{"formula": "GaTiSnCl6", "sg": "C2", "xc": "DFT-HSE06", "calculated minimum direct band gap [eV]": 2.52, "calculated Eg (with SOC) [eV]": 2.42}
{"formula": "Gd₃Si₂O₆Cl₅", "sg": "C2/m", "xc": "DFT-r2SCAN", "calculated minimum direct band gap [eV]": 4.17}